Within PET-OMAD-S (machine-learned potential), GeO$_{8}$Si$_{2}$Zr [C2/m] (under biaxial strain of +1.6% in the (001) plane) is found to have an E$_{strain}$ of 5.815 meV/atom and a mean biaxial stress (tension positive) of 6.166 GPa. Co$_{2}$O$_{4}$PdPt [P2/m] (+2.25% biaxial strain in (010), no Poisson relaxation) was studied in PET-MAD-S 1.6 (machine-learned potential), where its E$_{strain}$ equals 19.39 meV/atom and its mean biaxial stress (tension positive) equals 12.86 GPa. Within GGA-PBE, an ultrathin sheet of ordered InTe$_{0.5}$Se$_{0.25}$S$_{0.25}$ (uniaxial ε = -0.75% along the shortest lattice translation) is found to have an E$_{strain}$ of 0.455 meV/atom and a σ$_{2D}$ (uniaxial, tensile positive) of -0.340 N/m. O$_{6}$RuSr$_{2}$Zr [I4/m] (+0.5% axial strain in the [100] direction) was studied in MACE-MPA-0 (machine-learned potential), where its E$_{strain}$ equals 0.161 meV/atom and its longitudinal stress in uniaxial tension (+) or compression (−) equals 0.766 GPa. Within GGA-PBEsol, ordered MgSn$_{0.5}$Si$_{0.5}$O$_{3}$ [R3] (+3% strain along the [0001] axis, no transverse cell relaxation) is found to have an E$_{strain}$ of 6.717 meV/atom and a longitudinal stress in uniaxial tension (+) or compression (−) of 7.429 GPa. InGaN2 [P-4m2] (+3% uniaxial strain along [110], other dimensions held) was studied in PBE+D4, where its E$_{strain}$ equals 7.246 meV/atom and its longitudinal stress in uniaxial tension (+) or compression (−) equals 5.947 GPa. Within GGA-PBEsol, ferroelectric lithium tantalate (+2.4% biaxial strain in (0001), no Poisson relaxation) is found to have an E$_{strain}$ of 9.794 meV/atom and a mean biaxial stress (tension positive) of 5.801 GPa. Within GGA-PBEsol, alpha-quartz silicon dioxide (-3% biaxial strain in (0001), no Poisson relaxation) is found to have an E$_{strain}$ of 7.334 meV/atom and a mean biaxial stress (tension positive) of -2.752 GPa. Within DFT-LDA, CdI2-type nickel dioxide (under biaxial strain of +1.5% in the (0001) plane) is found to have an E$_{strain}$ of 5.811 meV/atom and a mean biaxial stress (tension positive) of 6.616 GPa. Within GGA-PBE, rubidium-intercalated graphite (RbC$_{8}$) (+1.2% axial strain in the [010] direction) is found to have an E$_{strain}$ of 2.714 meV/atom and a longitudinal stress in uniaxial tension (+) or compression (−) of 6.550 GPa. Within PET-OMAD-S+D3(BJ) (machine-learned potential), AlAs$_{3}$Ga$_{5}$P$_{3}$ [Pm] (under biaxial strain of +3.6% in the (010) plane) is found to have an E$_{strain}$ of 25.58 meV/atom and a mean biaxial stress (tension positive) of 5.305 GPa. Within PET-MAD-S 1.6 (machine-learned potential), As$_{3}$MoTa [C2/m] (-0.5% axial strain in the [100] direction) is found to have an E$_{strain}$ of 0.171 meV/atom and a longitudinal stress in uniaxial tension (+) or compression (−) of -0.587 GPa. AlBNAs [R3m] (-1.5% biaxial strain in the (10-10) plane) was studied in GGA-PBEsol, where its E$_{strain}$ equals 6.663 meV/atom and its mean biaxial stress (tension positive) equals -5.782 GPa. Within r²SCAN, CrN$_{4}$NbW$_{2}$ [P3m1] (+2% biaxial strain in (0001), no Poisson relaxation) (remark: doubtful) is found to have an E$_{strain}$ of 19.77 meV/atom. ordered InGa$_{0.5}$Al$_{0.5}$O$_{3}$ [Cm] (+1% biaxial strain in (100), no Poisson relaxation) was studied in GGA-PBE, where its E$_{strain}$ equals 1.819 meV/atom and its mean biaxial stress (tension positive) equals 2.739 GPa. An ultrathin sheet of SnTe$_{4}$Zr (in-plane ε$_{xx}$ = ε$_{yy}$ = +0.8%) was studied in PET-OMat-S (machine-learned potential), where its E$_{strain}$ equals 0.858 meV/atom and its average in-plane stress σ$_{2D}$ (+ tensile, − compressive) equals 0.348 N/m. cubic gallium(III) nitride (under biaxial strain of +3% in the (110) plane) was studied in PET-OMAD-S (machine-learned potential), where its E$_{strain}$ equals 23.36 meV/atom and its mean biaxial stress (tension positive) equals 10.60 GPa. Within GGA-PBEsol, ordered Ge$_{0.875}$Sn$_{0.125}$ [P3m1] (under biaxial strain of +3% in the (0001) plane) is found to have an E$_{strain}$ of 17.91 meV/atom and a mean biaxial stress (tension positive) of 3.894 GPa. Within MACE-MPA-0 (machine-learned potential), Ga$_{3}$NP$_{2}$ [Cmc2$_{1}$] (+2.4% strain along the [001] axis, no transverse cell relaxation) is found to have an E$_{strain}$ of 4.646 meV/atom and a longitudinal stress in uniaxial tension (+) or compression (−) of 3.529 GPa. Within EAM (force field), L10 CuNi (-2.4% biaxial strain in (001), no Poisson relaxation) is found to have an E$_{strain}$ of 15.12 meV/atom and a mean biaxial stress (tension positive) of -9.521 GPa. Within rigid-ion Morse (force field), ordered Ge$_{0.25}$Si$_{0.75}$O$_{2}$ [P2/m] (-2.4% axial strain in the [100] direction) is found to have an E$_{strain}$ of 5.817 meV/atom and a longitudinal stress in uniaxial tension (+) or compression (−) of -9.112 GPa. Within PET-MAD-S 1.6+D3(BJ) (machine-learned potential), ordered BiI$_{0.5}$Br$_{0.5}$ [Cm] (+3% shear, axes [100] and [010]) is found to have an E$_{strain}$ of 1.222 meV/atom and a τ of 0.343 GPa. cubic strontium titanium oxide (+1% axial strain in the [001] direction) was studied in r²SCAN, where its E$_{strain}$ equals 0.994 meV/atom and its longitudinal stress in uniaxial tension (+) or compression (−) equals 2.873 GPa. WC-type chromium monocarbide (under biaxial strain of -2% in the (0001) plane) was studied in MACE-MPA-0 (machine-learned potential), where its E$_{strain}$ equals 14.63 meV/atom and its mean biaxial stress (tension positive) equals -15.77 GPa. ordered Ta$_{0.5}$Nb$_{0.5}$Ru$_{3}$ [P4/mmm] (+1.5% axial strain in the [100] direction) was studied in GGA-PBEsol (remark: doubtful), where its E$_{strain}$ equals 2.303 meV/atom. spinel nickel chromite [Fd$\bar{3}$m] (-2.25% strain along the [001] axis, no transverse cell relaxation) was studied in rigid-ion Morse (force field), where its E$_{strain}$ equals 4.425 meV/atom and its longitudinal stress in uniaxial tension (+) or compression (−) equals -5.998 GPa. ordered LiAlSi$_{0.5}$Ge$_{1.5}$O$_{6}$ [P1] (+1.6% axial strain in the [100] direction) was studied in GGA-PBE, where its E$_{strain}$ equals 1.326 meV/atom and its longitudinal stress in uniaxial tension (+) or compression (−) equals 2.608 GPa. C$_{4}$Nb$_{3}$Zr [R$\bar{3}$m] (under biaxial strain of -1.5% in the (0001) plane) was studied in PET-OMAD-S (machine-learned potential), where its E$_{strain}$ equals 6.891 meV/atom and its mean biaxial stress (tension positive) equals -6.555 GPa. Within SevenNet-0 (machine-learned potential), WMoO6 [P21] (-1% biaxial strain in the (001) plane) is found to have an E$_{strain}$ of 0.999 meV/atom and a mean biaxial stress (tension positive) of -1.044 GPa. An ultrathin sheet of platinum(IV) oxide (in-plane ε$_{xx}$ = ε$_{yy}$ = -0.8%) was studied in GGA-PBEsol, where its E$_{strain}$ equals 2.390 meV/atom and its average in-plane stress σ$_{2D}$ (+ tensile, − compressive) equals -1.489 N/m. AgLi3H8N4 [I-4] (+1.5% biaxial strain in the (001) plane) was studied in MACE-MPA-0+D3(BJ) (machine-learned potential), where its E$_{strain}$ equals 0.690 meV/atom and its mean biaxial stress (tension positive) equals 0.834 GPa. Within GFN1-xTB (tight binding), ordered AlP$_{0.875}$As$_{0.125}$ [Pmm2] (-1% axial strain in the [010] direction) is found to have an E$_{strain}$ of 0.654 meV/atom and a longitudinal stress in uniaxial tension (+) or compression (−) of -1.005 GPa.